compound; space group; case; functional; result
α-quartz SiO2; P3221; Al on Si's site; the study of a defect (r2SCAN, along one configuration coordinate); "full width at half height of the defect luminescence band at 300 K 0.87 eV; Huang–Rhys parameter S of the defect center 15.7"
ZnInGaO4; R3m; Ca on In's site; the study of a defect (r2SCAN, along one configuration coordinate); "full width at half height of the defect luminescence band at 300 K 0.55 eV; Huang–Rhys parameter S of the defect center 14.0"
monoclinic Pb8Zr5Ti3O24; Pm; point defect Sb_{Ti}; the study of a defect (r2SCAN, along one configuration coordinate); "full width at half height of the defect luminescence band at 300 K 0.60 eV; Huang–Rhys parameter S of the defect center 10.8"
Ag2CdSiS4; I-42m; Co on Ag's site; the study of a defect (r2SCAN, along one configuration coordinate); "full width at half height of the defect luminescence band at 300 K 0.28 eV; Huang–Rhys parameter S of the defect center 6.9"
monoclinic V2O5; C2/m; point defect Cr_{V}; the study of a defect (r2SCAN+rVV10, along one configuration coordinate); "full width at half height of the defect luminescence band at 300 K 0.56 eV; Huang–Rhys parameter S of the defect center 8.2"
monoclinic Cu2SiS3; Cc; Fe on Si's site; the study of a defect (r2SCAN, along one configuration coordinate); full width at half height of the defect luminescence band at 300 K 0.17 eV
triclinic Al17O21N3; P1; point defect Hg_{Al}; the study of a defect (r2SCAN, along one configuration coordinate); "full width at half height of the defect luminescence band at 300 K 0.77 eV; Huang–Rhys parameter S of the defect center 15.8"
cubic HgCd3S4; P-43m; point defect As_{S}; the study of a defect (r2SCAN+rVV10, along one configuration coordinate); "full width at half height of the defect luminescence band at 300 K 0.32 eV; Huang–Rhys parameter S of the defect center 16.0"
monoclinic AgMoO2(PO4); P21/c; point defect Si_{P}; the study of a defect (r2SCAN, along one configuration coordinate); "full width at half height of the defect luminescence band at 300 K 0.64 eV; Huang–Rhys parameter S of the defect center 21.3"
cubic TiV2O7; Pa-3; point defect Co_{Ti}; the study of a defect (r2SCAN, along one configuration coordinate); "full width at half height of the defect luminescence band at 300 K 0.54 eV; Huang–Rhys parameter S of the defect center 3.7"
orthorhombic CuGaTeSe; I212121; point defect Mo_{Cu}; the study of a defect (r2SCAN+rVV10, along one configuration coordinate); full width at half height of the defect luminescence band at 300 K 0.17 eV